At the DFT-PBEsol level, NbHfAs (space group P4/nmm) shows a DOS near EF (about ±0.2 eV) of 0.560 states/eV per atom, a directionally averaged bare plasma frequency of 4.347 eV, an ab-plane unscreened plasma frequency of 4.767 eV, a free-carrier plasma energy in the c direction of 3.353 eV, a product of resistivity and electron mean free path, averaged over directions of 13.80 10⁻¹⁶ Ω m² and an in-plane ρ0 × λ (⊥ c) of 12.12 10⁻¹⁶ Ω m². At the MVS level, Ba2FeLi (space group R3m) (remark: not the ground state) shows a DOS near EF (about ±0.2 eV) of 1.108 states/eV per atom, a mean Fermi speed of 2.086 10⁵ m/s, a spin polarization near the Fermi level of -35.74 % and a maximum site-projected spin moment of 3.294 μ_B. According to LDA (VWN), FeB-type manganese monoboride (space group Pnma) has a DOS near EF (about ±0.2 eV) of 0.702 states/eV per atom, a spin polarization near the Fermi level of 34.42 % and a maximum site-projected spin moment of 1.758 μ_B. According to DFT-PBEsol, Ti4PSb3 (space group Cmmm) has a DOS near EF (about ±0.2 eV) of 0.584 states/eV per atom. According to HISS, Zr2CSb (space group P63/mmc) has a DOS near EF (about ±0.2 eV) of 0.406 states/eV per atom. According to AM05, Ag₃Cd₂ (space group Immm) has a DOS near EF (about ±0.2 eV) of 0.270 states/eV per atom. At the optB86b-vdW level, Ga₄SSe₃Te₂ (space group R3m) shows a DOS near EF (about ±0.2 eV) of 0.278 states/eV per atom. According to LAK, Ni₂Ta (space group P6/mmm) has a DOS near EF (about ±0.2 eV) of 1.260 states/eV per atom and a mean Fermi speed of 3.574 10⁵ m/s. At the LAK level, VZrCrRu (space group P4mm) (remark: doubtful) shows a DOS near EF (about ±0.2 eV) of 0.744 states/eV per atom, a mean Fermi speed of 3.054 10⁵ m/s, a spin polarization near the Fermi level of -68.61 % and a maximum site-projected spin moment of 2.197 μ_B. According to r2SCAN+rVV10, MnV₃Ta₂ (space group R-3m) (constrained to the Zr₂V₃Mn lattice) has a DOS near EF (about ±0.2 eV) of 0.439 states/eV per atom. According to MS2, Al₂Zn₂MgCa (space group P-3m1) has a DOS near EF (about ±0.2 eV) of 0.371 states/eV per atom. At the optB88-vdW level, CdPd (space group Pm-3m) shows a DOS near EF (about ±0.2 eV) of 0.415 states/eV per atom.